Within DFT (PBEsol), neutral V_Cs in Cs2HF (space group R-3m) (28-site supercell) is found to have a mean outward shift of the defect site's first shell of neighbours of 0.299 Å and a largest shift of a host atom of 0.332 Å.
Hf2ZrSTe3Se2 (space group Cm) was studied in DFT-LDA (remark: doubtful: it includes the strain energy of another functional's geometry), where its energy of mixing from Hf2ZrSSe5 and Hf2ZrSTe5 in the Cm structure equals 5.284 meV/atom.